First-principles data

Compound & Space group & System & Method & Remark & Result \\
\hline
Ta4N3 & I4/mmm & - & PBEsol & - & electronic DOS in a window of about ±0.2 eV centered on the Fermi energy 0.326 states/eV per atom \\
AlB2-type TaB₂ & P6/mmm & +1.5% biaxial strain in the (10-10) plane & PBEsol+SOC & - & electronic DOS in a window of about ±0.2 eV centered on the Fermi energy 0.350 states/eV per atom; average Fermi velocity 8.234 10⁵ m/s \\
Lu₂IrCo & P4/mmm & - & WC & - & electronic DOS in a window of about ±0.2 eV centered on the Fermi energy 0.404 states/eV per atom; average Fermi velocity 5.488 10⁵ m/s; spin polarization near EF 25.54 %; highest spin moment of any atom 0.624 Bohr magnetons \\
Zr₂Ta₂NbCo & C2/m & - & BLYP & doubtful: the average over energy may be far from the value at the Fermi level itself, and can even change the other way & electronic DOS in a window of about ±0.2 eV centered on the Fermi energy 0.839 states/eV per atom \\
Pd4Ag2ZnHg & P4/mmm & - & optB86b-vdW & - & electronic DOS in a window of about ±0.2 eV centered on the Fermi energy 0.259 states/eV per atom \\
V₅CoSi₂ & P4̄m2 & +2.4% uniaxial strain along [110] & r²SCAN & - & electronic DOS in a window of about ±0.2 eV centered on the Fermi energy 0.732 states/eV per atom; ΔE vs. the undeformed cell 6.766 meV per atom; uniaxial stress σ (positive in tension) 7.371 GPa \\
WAu4 & I4/m & - & WC & - & electronic DOS in a window of about ±0.2 eV centered on the Fermi energy 0.973 states/eV per atom \\
Y₂AsSb & P4/mmm & - & r2SCAN+rVV10 & - & electronic DOS in a window of about ±0.2 eV centered on the Fermi energy 0.083 states/eV per atom \\
Au₂Ag₂Ga & P4/mbm & -2% uniaxial strain along [110] & PBEsol & - & electronic DOS in a window of about ±0.2 eV centered on the Fermi energy 0.319 states/eV per atom; uniaxial stress σ (positive in tension) -1.968 GPa \\
Sc₃SiS₂ & Immm & - & LDA & - & electronic DOS in a window of about ±0.2 eV centered on the Fermi energy 0.320 states/eV per atom \\
PdPt₂AsTe & P2₁/m & - & HSE06 & - & electronic DOS in a window of about ±0.2 eV centered on the Fermi energy 0.321 states/eV per atom \\
Hf₅MoRu₄ & P4/mmm & - & r²SCAN & - & electronic DOS in a window of about ±0.2 eV centered on the Fermi energy 0.431 states/eV per atom; Hill-averaged shear modulus GH 97.19 GPa; polycrystalline Young's modulus (Hill) 250.8 GPa; elastic stiffness constant C11 361.8 GPa; elastic stiffness constant C12 133.5 GPa; elastic stiffness constant C13 109.2 GPa \\
W₃Mo₃Ni₂ & P4mm & +1.5% shear strain between [001] and [110] & LDA & - & electronic DOS in a window of about ±0.2 eV centered on the Fermi energy 0.819 states/eV per atom \\
BaPt3Cu2 & P6/mmm & -2.4% uniaxial strain along [0001] & r²SCAN & - & electronic DOS in a window of about ±0.2 eV centered on the Fermi energy 0.532 states/eV per atom; ΔE vs. the undeformed cell 6.057 meV per atom; uniaxial stress σ (positive in tension) -4.060 GPa \\
NbCr₈ & I4/mmm & - & TPSS & - & electronic DOS in a window of about ±0.2 eV centered on the Fermi energy 0.644 states/eV per atom \\
SrAg₃Al₂ & P6/mmm & +1.5% uniaxial strain along [0001] & PBEsol & - & electronic DOS in a window of about ±0.2 eV centered on the Fermi energy 0.469 states/eV per atom; ΔE vs. the undeformed cell 1.656 meV per atom; uniaxial stress σ (positive in tension) 1.631 GPa \\